We ran r²SCAN on HfVSi (P4/nmm) and found that its ΔE_f is -0.78 eV/atom. We ran r²SCAN on Sc3RhC4 (C2/m) and found that its ΔE_f is -0.62 eV/atom. When Li₃Au₂In₃ intermetallic (#160) is calculated with r2SCAN+rVV10, the ΔE_f is -0.44 eV/atom. We ran r²SCAN on Rb₂Au₅In₃ intermetallic (#12) and found that its ΔE_f is -0.32 eV/atom. When FeGa intermetallic (#166) is calculated with r²SCAN, the ΔE_f is -0.10 eV/atom. We ran r²SCAN on RbScHBP₂O₉ (#2) and found that its ΔE_f is -2.65 eV/atom. We ran r2SCAN+rVV10 on SrPdSn₃ intermetallic (#107) and found that its ΔE_f is -0.62 eV/atom. We ran r²SCAN on Mn₂FeGa₃ intermetallic (#64) and found that its ΔE_f is -0.19 eV/atom. When K₃Au₃Bi₂ intermetallic (#166) is calculated with r2SCAN+rVV10, the ΔE_f is -0.41 eV/atom. We ran rev-vdW-DF2 on BeB2C2 (Pmmn) and found that its ΔE_f is -0.14 eV/atom. When MnRu3 (P63/mmc) (no spin) is calculated with r²SCAN, the ΔE_f is 0.13 eV/atom. We ran r²SCAN on β-BaMo₂TeO₉ and found that its ΔE_f is -2.17 eV/atom. We ran r²SCAN on MgTi₄Co₅ intermetallic (#166) and found that its ΔE_f is -0.32 eV/atom. When magnesium metaborate (#15) is calculated with r²SCAN, the ΔE_f is -2.73 eV/atom. When nickel titanium (#139) is calculated with r²SCAN, the ΔE_f is -0.35 eV/atom. When TiNi (phase not stated) is measured, the formation enthalpy is -15.9 kcal/mol, or -0.345 eV/atom (298 K). When platinum sesquisulfide (#166) is calculated with rev-vdW-DF2, the ΔE_f is -0.37 eV/atom. We ran r²SCAN on alpha-Fe2O3 (R-3c) and found that its ΔE_f is -1.69 eV/atom. In experiments on Fe2O3 (R-3c), the formation enthalpy is -824.2 kJ/mol, or -1.708 eV/atom. We ran r²SCAN on La₂InGa₂ intermetallic (#127) and found that its ΔE_f is -0.71 eV/atom. When A15 niobium-germanium is calculated with r²SCAN, the ΔE_f is -0.33 eV/atom. We ran r2SCAN+rVV10 on ruthenium trioxide (#182) and found that its ΔE_f is -0.89 eV/atom. We ran r²SCAN on ordered Ge₀.₁₂₅Si₀.₈₇₅ (#160) and found that its ΔE_f is 0.01 eV/atom. We ran r²SCAN on Dy₃Cu₂Ga₃ intermetallic (#63) and found that its ΔE_f is -0.61 eV/atom. We ran HSE on Ca4IrO6 (R-3c) and found that its ΔE_f is -2.41 eV/atom. We ran r2SCAN+U on Mn7(HPO4)4(PO4)2 (P-1) and found that its ΔE_f is -2.26 eV/atom.